1. homogeneous gas-phase protolytic reaction between In(CH3)2Cl and HCl producing In(CH3)Cl2 and CH4: transition-state theory with Eckart tunneling on CCSD(T)//ωB97X-D3(BJ) (remark: the same calculation in ωB97M-V missed its lab check on rates; its basis overbinds saddles with such heavy atoms, so the barrier is probably too low) decadic logarithm of the reaction rate constant in cm³ per molecule per second at 100 °C in the high-pressure limit -18.5, decadic logarithm of the reaction rate constant in cm³ per molecule per second at 200 °C in the high-pressure limit -17.3, decadic logarithm of the reaction rate constant in cm³ per molecule per second at 300 °C in the high-pressure limit -16.5, decadic logarithm of the reaction rate constant in cm³ per molecule per second at 400 °C in the high-pressure limit -16.0